DFT results

Compound, Case, Method, Remark, Result
"freestanding (011)-oriented HfO2 thin film 8 cation layers thick, cut from the ferroelectric orthorhombic Pca2_1 phase", "polar axis along c, under -1.5% biaxial strain, clean surfaces labeled by the as-cut polarization", r²SCAN+rVV10, "not checked against measurements; the film left that phase as it relaxed, and what it became depends on the search", "excess energy per surface area (mean of both faces, relative to the equally strained crystal) 1.750 J/m²; energy relative to the bulk monoclinic (P21/c) phase without strain 556.5 meV per cation; vacuum level at the polarization's positive face minus that at its negative face 0.00 eV"
"freestanding (111)-oriented ZrO2 thin film 5 cation layers thick, cut from the ferroelectric orthorhombic Pca2_1 phase", "top and bottom surfaces each with 3 adsorbed H2O per 46 Å² cell, polar direction c", r²SCAN on r²SCAN+rVV10 geometries, not checked against measurements; includes the effect of the field from its faces' net charge, "excess energy per surface area (mean of both faces, relative to the crystal and free H2O at 0 K) 0.035 J/m²; energy relative to the bulk monoclinic (P21/c) phase and free H2O at 0 K 60.0 meV per cation"